First-principles data

freestanding anatase-phase (I41/amd) TiO2 nanosheet with (100) faces and 8 cation layers, 2×1 cell, with 2 × (O replaced by 2 F) on each face per 72 Å² cell; r2SCAN+rVV10 (remark: not checked against measurements); layer-resolved ECoN averaged over both slab faces, cation layer 1 from the surface 5.0; layer-resolved ECoN averaged over both slab faces, cation layer 2 from the surface 5.8; layer-resolved ECoN averaged over both slab faces, cation layer 3 from the surface 5.9; layer-resolved ECoN averaged over both slab faces, cation layer 4 from the surface 5.9
Ti(CH3)Cl2 on the γ-TiAl(110) surface terminated by Al; optB88-vdW//rev-vdW-DF2 (remark: the same calculation in rev-vdW-DF2 missed its lab check); formation energy relative to Ti(s), CH4(g), HCl(g) and H2(g) -3.67 eV
clean p(2×2)-reconstructed Si(100) surface with asymmetric dimers, band of the rock of CH3 bonded to C (mixed with the C-C stretch of CH3 bonded to C; N-C stretch of CH3 bonded to N; the 3rd highest in wavenumber of 4 such; 2 modes per cell) at the reacting site after the step Hf(NEtMe)4 → Hf(NEtMe)3* + NEtMe*, 1.2 nm² cell; PBEsol (remark: the product may have lower forms); intensity-weighted band centre (harmonic) 998 cm⁻¹
clean Mo(110), reaction [C6H6N]* + MoOCl4 → Cl* + [C6H6N]MoOCl3* at a full inhibitor layer of aniline (bound by aniline → C6H6N* + ½ H2; 2.6 per nm²), 1.54 nm² cell, gas at 10 Pa; transition-state theory on rev-vdW-DF2//r2SCAN+rVV10 (remark: not checked against measurements; each molecule is taken to wait as the bound ion; the adsorbed precursor is ionized, so this holds only at about one per cell; the product can fall back, so it assumes a further step that takes 1 s; with estimated vibrations); base-10 logarithm of the per-site net rate in s⁻¹ at 250 °C, assuming no competing reactions -10.9; base-10 logarithm of the per-site net rate in s⁻¹ at 400 °C, assuming no competing reactions -8.7; base-10 logarithm of the per-site net rate in s⁻¹ at 550 °C, assuming no competing reactions -7.5
amorphous phase of Al2SiO5, one H2O molecule, at one cell's bottleneck, in a ring of 4 Al, 2 Si and 6 O atoms, centred 1.54 Å from the nearest atom of the undisturbed glass, closest contact H to O 1.48 Å; r2SCAN on r2SCAN+rVV10 geometries (remark: not checked against measurements; a learned potential made the glass; bonds of the glass change; for the intact gas, which may also react with the glass; a lower path may be missing); overall permeation barrier along the optimal minimum-energy path (MEP) through the glass, referenced to the isolated gas species 0.69 eV; Ea for diffusion (highest transition state on the easiest route through the glass vs. the most stable site) 1.96 eV
polar Pca2₁ phase of ZrO2 with 18.8 cat.% Sm and compensating vacancies on 4.69% of O sites, stress-free, one quasi-random Zr26Sm6O61 cell, single domain, axis 1 the long one and 3 along the polarization as counted from fluorite; r2SCAN+rVV10 (remark: not checked against measurements; the polar phase is strongly distorted); elastic stiffness coefficient c44 (Voigt notation) 66 GPa; elastic stiffness coefficient c55 (Voigt notation) 58 GPa; elastic stiffness coefficient c66 (Voigt notation) 70 GPa
polar orthorhombic (Pca21) HfO2, (001) film at -1% biaxial strain; r2SCAN (remark: not checked against measurements); one third of the trace of the static dielectric tensor at fixed strain 20.7; out-of-plane static relative permittivity of the film, strain-clamped 21.3; average high-frequency dielectric constant ε∞ 4.72; εa at fixed strain (static, long axis) 18.5; static dielectric constant along b at fixed strain 22.3; static relative permittivity εr along the polar c-axis at constant strain 21.3
transition state for the gas-phase silylation reaction TiF4 + Si2H6 → Ti(SiH3)F3 + SiH3F, singlet path; ωB97X-D3(BJ); breaking Ti–F bond length 2.06 Å; breaking-bond Ti-F MBO 0.33; d(Si–Si) of the breaking bond 2.59 Å; Mayer bond order of the breaking Si-Si bond 0.52; interatomic distance R(Ti-Si) of the incipient bond 2.69 Å; Mayer bond order of the incipient Ti···Si bond 0.56
cubic Sc2O3 [Ia-3], F on O's site next to interstitial H, in its lowest form at each charge; HSE06 (remark: the pair may not be bound; not checked against measurements); algebraically smallest eigenvalue of Pij, the elastic dipole tensor, in the +2 charge state with EF at the valence-band edge (positive if the crystal expands) 3.3 eV; intermediate principal value of the elastic dipole tensor (positive = expansive) for charge state +2, Fermi level at the VBM 5.0 eV; largest elastic dipole eigenvalue at charge +2, Fermi energy at the valence-band maximum (positive if the lattice expands) 7.4 eV
C [Fd-3m], in shear on (111) along [-1-12], other stresses relaxed; r2SCAN; energy increase ΔE relative to the unsheared crystal at 1.4% shear strain 1.8 meV atom⁻¹; energy increase ΔE relative to the unsheared crystal at 3.5% shear strain 11.5 meV atom⁻¹; energy increase ΔE relative to the unsheared crystal at 7% shear strain 46.7 meV atom⁻¹; energy increase ΔE relative to the unsheared crystal at 10.5% shear strain 106.3 meV atom⁻¹; energy increase ΔE relative to the unsheared crystal at 14% shear strain 190.6 meV atom⁻¹; energy increase ΔE relative to the unsheared crystal at 17.5% shear strain 299.3 meV atom⁻¹
zinc-blende boron arsenide, Mg-for-B substitution (Mg_{B}); DD-RSH-CAM (remark: this charge state isn't settled); nearest-neighbour Mg–As distance, charge state +1 2.33 Å; Mg dopant offset from the lattice site at q = +1 0.10 Å
CuAl2 [I4/mcm], interstitial P, under 1 bar of P2, if no compound forms; PBEsol on rescaled r2SCAN geometries (remark: not checked against measurements); log10 of the phosphorus solubility (atoms per host atom) at 100 °C -4.1; log10 of the phosphorus solubility (atoms per host atom) at 400 °C -4.2; log10 of the phosphorus solubility (atoms per host atom) at 800 °C -4.2
amorphous Si3N4 film surface with NH2 and NH site densities of 4.3 and 4.3 nm⁻², respectively, WF6 adsorbed on a full inhibitor layer of acetic acid (bound by AcOH + NH2* → C2H3O2* + NH3; 4.3 per nm²), 1.16 nm² cell, gas at 10 Pa; transition-state theory on rev-vdW-DF2//r2SCAN+rVV10 (remark: not checked against measurements; one patch of a glass that a learned potential made; the slab has a lower form; with estimated vibrations); log10 of the equilibrium site occupancy (fraction of sites) by the intact molecule at 400 °C, neglecting reactions -9.7
dissociative attachment process e + SiHClBrI → Br + SiHClI⁻ in the gas phase; ωB97M-V//ωB97X-D3(BJ) (remark: not checked against measurements); thermodynamic energy threshold E_thr at 0 K 1.16 eV
gaseous AsHCl2, name: dichloroarsine; ωB97M-V//ωB97X-D3(BJ) (remark: not checked against measurements); AIE 10.02 eV; adiabatic electron affinity 1.72 eV; VDE (anion) 3.85 eV
zinc-blende InP [F-43m], Er on In's site, neutral; PBEsol; direction-independent on-site spring constant k of erbium 10.1 eV/Å²
H at an interstitial site in amorphous In-Zn oxide (In:Zn = 1:3 at. ratio), 153-atom sample no. 7; HSE06 (remark: a learned potential made the glass; not checked against measurements; the RPA puts such levels lower in energy); +1/-1 charge-state transition level measured downward from the CBM (each charge at its preferred site, non-hydride configurations excluded at -1) -1.20 eV; +1/-1 transition level depth below the conduction band edge, from the global-minimum site of each charge state -0.98 eV
interstitial H in amorphous In-Ga-Zn oxide (In:Ga:Zn = 1:1:4), charge -1, with H bonded to Zn at 1.63 Å, Zn at 1.98 Å, and 2.72 Å from the nearest O; r2SCAN (remark: a learned potential made the glass; this method's wavenumbers just missed their lab check); highest-frequency H vibrational mode (harmonic) 1489 cm⁻¹; Bader net charge on hydrogen -0.45 e
bare NiSi(010), in the setting Pnma, whose b is the shortest axis, surface Si atom (bonded to 4 Ni and Si, and to N of the adsorbate; level with the adsorbate-free surface's top heavy atom) beside reacted trisilylamine (split into H7NSi3 (on Ni and Si), H (on Si) and H (on Ni)), coverage 0.89 per nm²; r2SCAN+rVV10 (remark: the thin slab distorts; the surface is metastable, as it has a lower form; other products may be lower); minimum bond distance r_min(Si–Ni) 2.26 Å; length of the longest silicon–nickel bond 2.38 Å; d_Si-Si 2.49 Å; surface–adsorbate Si–N bond length 1.88 Å
the transition state of the gas-phase reaction MoH2Cp2 + B(OH)(OSiH3)2 → MoH(OB(OSiH3)2)Cp2 + H2, singlet path; second reactant: a molecular model of boron's hydroxyl; surface modeled: silica; ωB97X-D3(BJ); d(H–H) of the forming bond 0.79 Å; MBO of the forming H–H bond 0.79
w-aluminum nitride, C-for-N substitution (C_{N}), charge -1, atom: N with 4 Al at 1.87 to 1.92 Å, 3.1 Å from the defect; HSE06 ΔSCF on r2SCAN geometries (remark: such values missed their lab check); ΔEB(N 1s) relative to the perfect crystal -0.63 eV
Ge(100)-(2×1) with every dimer capped by one OH and one H, the OH groups aligned on one side of the row, C atom (in C6H18HfN3; bonded to 3 H and N; one of 6 alike) of the adsorbed product of the step O-H* + Hf(NMe2)4 → O-Hf(NMe2)3* + HNMe2, coverage 0.78 per nm²; r2SCAN+rVV10 (remark: the product may have lower forms); minimum bond distance r_min(C–H) 1.09 Å; length of the longest carbon–hydrogen bond 1.10 Å; C–N bond length 1.45 Å; height h above the top non-H atom of the adsorbate-free slab 2.4 Å
t-HfO2:Ba (P42/nmc) with 3.12% Ba on the cation sublattice and 1.56% charge-compensating V_O on the O sublattice, clamped to the polar phase's (001) plane at -2% biaxial strain, in its own lowest orientation, one quasi-random Hf31BaO63 cell; r2SCAN+rVV10 (remark: the tetragonal cell is distorted, and is tetragonal only on average); average Bader charge per Ba atom 1.54 e; average Bader charge per Hf atom 2.73 e; average Bader charge per O atom -1.37 e
the gas-phase dissociative electron attachment e⁻ + Zr(MeCp)2(OMe) → Zr(MeCp)(OMe) + MeCp⁻; r2SCAN-D4//ωB97X-D3(BJ) (remark: not checked against measurements); thermodynamic energy threshold E_thr at 0 K 2.66 eV